Computed values

We ran HSE06 hybrid DFT on the tetragonal Al2AsBi (1 1 0) surface (I-42d) (8.5 Å thick film) and found that its specific surface energy is 0.58 J m-2.
When the (10-10) surface of CaAuAl (P-62m) (6.2 Å film) is calculated with SOGGA, the specific surface energy is 1.04 J m-2.
We ran rSCAN on the (001) surface of OsAl2 (I4/mmm) (16.6 Å film) and found that its specific surface energy is 2.10 J m-2.
We ran HSE06 hybrid DFT on the orthorhombic Ti3SiO (1 1 0) surface (Cmcm) (11.9 Å thick film) (remark: doubtful: it includes the strain energy of another functional's geometry) and found that its specific surface energy is 2.17 J m-2.